[r²SCAN+rVV10//rev-vdW-DF2] step in which adsorbed Ni(CH3)Cl and adsorbed H react to give adsorbed NiCl and adsorbed CH4 on Al/Ni-terminated NiAl(110) (remark: this method puts whole depositions too far uphill): reaction energy E_rxn, non-interacting separate adsorbates = 0.00 eV
[r²SCAN-D4/SMD//B3LYP-D4 with no outer waters] aqueous conversion of [ZrCl(OH)3(H2O)2] (distorted octahedral, singlet) to [ZrCl(OH)3(H2O)3] (capped octahedral, singlet), water gained or lost referenced to the liquid (remark: not checked against measurements): standard Gibbs energy change (ΔG°, 25 °C) = 27.0 kJ/mol
[HSE06 ΔSCF on r²SCAN geometries] hafnium zirconate (Pc, #7), Si–O complex (Si_Hf–O_i), polar orthorhombic phase, Hf and Zr in alternate (001) planes, charge -2, on the O site with 2 Hf at 2.04 to 2.13 Å and 1 Zr at 2.17 Å and the O site with 2 Zr at 2.03 to 2.16 Å and 1 Hf at 2.13 Å, atom: Hf with 8 O at 2.05 to 2.34 Å, 2.2 Å from the defect (remark: such values missed their lab check, which had only other elements; the frozen core may make Hf's shifts 10 to 20% too large): Hf 4f XPS chemical shift relative to the defect-free host = -0.48 eV
[GGA-PBEsol] otherwise H-covered Si(001)-2×1, band of the bend of GeH bonded to Ge and two Si (2 modes per cell) at the reacting site after the step AsH3(g) → AsH2* + H* (at the two atoms of one dimer (bare Ge and bare Ge)), 2.4 nm² cell (remark: the product may have lower forms): intensity-weighted band centre (harmonic) = 539 cm⁻¹